initially bare monoclinic HfO2(-111), after adsorbing 1.5 HF per nm², 1.31 nm² cell
functional: HSE06//r2SCAN+rVV10
vacuum-level shift ΔE_vac from the unmodified surface, with the slab-interior potential as reference: -0.01 eV